* MoCl5* on CH3-precovered Si-terminated t-MoSi2(112) (6.5 CH3 per nm²), slab area 1.24 × 10⁻¹⁴ cm² per cell: rev-vdW-DF2 (remark: the surface itself rearranges; includes a transfer of charge that depends on the cell, and is probably overstated; it may split as it lands; the layer has a lower arrangement that the search missed; may include a further rebuilding of the surface) longest Mo-Cl bond length within the adsorbate 2.46 Å